Calculated properties

At the transition-state theory on ωB97M-V//r2SCAN+rVV10 level, the reaction SiHCl(g) + H* → SiH2Cl* (insertion in a surface bond) at a surface Si atom on hydrogen-passivated silicon (001) surface with 2×1 periodicity (surface supercell of 2.36 nm²) (remark: not checked against measurements) shows a log rate (base 10, s⁻¹ per free site) with the gas at 1 Torr as the initial state, at 400 °C of 4.1, a log rate (base 10, s⁻¹ per free site) with the gas at 1 Torr as the initial state, at 600 °C of 3.6, a log rate (base 10, s⁻¹ per free site) with the gas at 1 Torr as the initial state, at 800 °C of 3.4, a log rate (base 10, s⁻¹ per free site) with the gas at 1 Torr as the initial state, at 1000 °C of 3.2, a base-10 logarithm of the rate constant (s⁻¹) at 400 °C, with the adsorbed state as the initial state of 10.5 and a base-10 logarithm of the rate constant (s⁻¹) at 600 °C, with the adsorbed state as the initial state of 11.0. At the transition-state theory on rev-vdW-DF2//r2SCAN+rVV10 level, the etch step (*O)Si(CH3)3 + COF2(g) → (*O)SiF(CH3)2 + CH3(COF)(g) (COF2 replacing CH3) on methyl-capped low-cristobalite SiO₂(101) with 2.4 trimethylsiloxyl groups and 2.4 OH per nm² (cell area 1.63 nm²) (remark: r2SCAN+rVV10 missed its lab check on barriers; the saddle may be that of another motion) shows a lg(r/s⁻¹) per free surface site at 25 °C, starting from the gas at a pressure of 1 Torr of -20.4, a lg(r/s⁻¹) per free surface site at 250 °C, starting from the gas at a pressure of 1 Torr of -11.5, a lg(r/s⁻¹) per free surface site at 600 °C, starting from the gas at a pressure of 1 Torr of -6.7, a base-10 logarithm of the forward rate constant in s⁻¹ at 25 °C, with the adsorbed state as the initial state of -13.3, a base-10 logarithm of the forward rate constant in s⁻¹ at 250 °C, with the adsorbed state as the initial state of -3.1 and a base-10 logarithm of the forward rate constant in s⁻¹ at 600 °C, with the adsorbed state as the initial state of 2.4.